[r2SCAN+rVV10] orthorhombic BeZn₂O₃ [Imm2]: r2SCAN Boltzmann-transport lattice thermal conductivity κ_l along the best-conducting direction at 300 K = 26.91 W/(m K)
[r2SCAN] cubic Sn₃Yb (110) surface [Pm3̄m]: E_surf = 0.64 J/m²
[r2SCAN, with independent particles] orthorhombic PtTiSi [Pnma]: imaginary refractive index k of the film at 248 nm = 2.20, refractive index n of the film at 248 nm = 2.51
[r2SCAN+U] monoclinic NiTeO₄ [P2₁/c]: bulk elastic modulus = 164 GPa
[r2SCAN] Ba3NiO4 [R3c]: ρ_calc = 6.01 g/cm³, energy above the lowest-energy combination of other phases = 36 meV atom⁻¹, atomization energy per atom = 5.12 eV/atom
[spin-polarised G0W0 from HSE06 (with r2SCAN+U's spin-orbit coupling added)] Sr2La2Cr3MoO12 [C2/m], start: HSE06: SOC-corrected G₀W₀ bandgap (HSE06 starting point) = 1.74 eV, conduction band edge spin splitting (HSE06+G0W0 with SOC) = 0.74 eV, energy of the lowest unoccupied d state above the CBM (G0W0 on HSE06, with SOC) = 0.00 eV
[r2SCAN] monoclinic Ti₂CoSe₄ [C2/m]: magnetic moment per atom = 0.00 μ_B/atom
[r2SCAN] monoclinic BiSr₄O₇ [P2₁] (remark: the magnetic order is undecided): highest magnetic moment on any atom = 0.80 μB, saturation magnetization = 0.06 T, E(lowest non-FM order) − E(FM) = 0.0 meV per magnetic atom
[r2SCAN0] monoclinic Al₆MgO₁₀ [Cm]: ion-clamped dielectric constant = 2.82, frequency of the lowest Γ-point optical mode = 71 cm⁻¹, maximum zone-center phonon frequency with LO-TO splitting = 954 cm⁻¹
[r2SCAN] rhombohedral ZnCdSeS (112̄0) surface [R3m]: ionization energy = 6.10 eV
[Boltzmann equation in r2SCAN, with Dy's mass set to 45] DyScS3 [Pnma], temperature: 300, mass of: Dy, mass: 45.0: wave-like tunneling fraction of the lattice thermal conductivity at 300 K from the Boltzmann transport equation in r2SCAN with the mass of one element altered = 15.59 %, relative weight of four-phonon processes in the scattering of heat-conducting phonons at 300 K after changing the mass of one atomic species (r2SCAN Boltzmann transport) = 14.0 %, Λ_50 at 300 K (phonon BTE, r2SCAN, mass of one element changed) = 9.7 nm, BTE-calculated LTC along the a axis at 300 K using r2SCAN with one element assigned a different mass = 3.32 W/(m K), κ_L along b at 300 K (r2SCAN, phonon BTE, modified mass for one element) = 2.68 W/(m K), c-axis lattice thermal conductivity at 300 K from the Boltzmann transport equation in r2SCAN with the atomic mass of one element altered = 2.60 W/(m K)
[linear response in PBEsol, with spin-orbit coupling] rhombohedral LiSb₂Te₄ [R3̄m]: λ with SOC = 0.47
[r2SCAN] 2H delafossite copper aluminum oxide: a-axis lattice thermal conductivity at 300 K (r2SCAN, phonon BTE) = 55.45 W/(m K), lattice thermal conductivity along the b axis at 300 K (BTE, r2SCAN) = 55.45 W/(m K), lattice contribution to the c-axis thermal conductivity at 300 K from Boltzmann transport theory at the r2SCAN level = 78.49 W/(m K), Λ at κ_cum/κ_L = 0.5 (r2SCAN phonon BTE, 300 K) = 77.8 nm, isotropic average of the lattice thermal conductivity tensor at 300 K without isotopic disorder (phonon Boltzmann equation, r2SCAN meta-GGA) = 64.14 W/(m K), 4ph scattering rate Γ_4ph normalised by the total rate for heat-carrying modes at 300 K (BTE with r2SCAN force constants) = 7.4 %; vs experimental value: CuAlO2 (delafossite, R-3m): thermal conductivity 3.5 W/(m K) (298 K)
[r2SCAN] cubic Tb₃Sb₅O₁₂ [I4̄3m]: modulus of rigidity = 47 GPa, E-modulus = 116 GPa
[r2SCAN] orthorhombic KGeON [Pca2₁]: modulus of rigidity = 38 GPa, E-modulus = 100 GPa
[r2SCAN+rVV10] tetragonal WTa₄ (121) surface [I4/m]: electron work function = 4.93 eV
[r2SCAN] ScTiSb [P4/nmm]: bulk elastic modulus = 95 GPa
[r2SCAN] Ni7PtSi8 [P-1], (011) surface, no spin: E_surf = 1.81 J/m²
[r2SCAN] CsGdS4 [P4/nbm]: computed E_g = 1.46 eV
[r2SCAN] orthorhombic ZnMgO₂ [Pna2₁], temperature: 300: r2SCAN Boltzmann-transport lattice thermal conductivity κ_l along the best-conducting direction at 300 K = 27.02 W/(m K), isotropic average of the lattice thermal conductivity tensor at 300 K without isotopic disorder (phonon Boltzmann equation, r2SCAN meta-GGA) = 26.36 W/(m K), 4ph scattering rate Γ_4ph normalised by the total rate for heat-carrying modes at 300 K (BTE with r2SCAN force constants) = 5.3 %, Λ at κ_cum/κ_L = 0.5 (r2SCAN phonon BTE, 300 K) = 159.9 nm, a-axis lattice thermal conductivity at 300 K (r2SCAN, phonon BTE) = 23.67 W/(m K), lattice thermal conductivity along the b axis at 300 K (BTE, r2SCAN) = 24.25 W/(m K)
[r2SCAN] tetragonal GaInAg₂S₄ [I4̄2m]: ΔH_f = -0.59 eV/atom
[r2SCAN] CsSb2F7 [C2/c]: bulk elastic modulus = 18 GPa
[r2SCAN+rVV10] beta-GaS [P63/mmc]: r2SCAN Boltzmann-transport lattice thermal conductivity κ_l along the best-conducting direction at 300 K = 40.27 W/(m K)
[r2SCAN] orthorhombic RhNiB (101) surface [Pnma], no spin: E_surf = 2.41 J/m²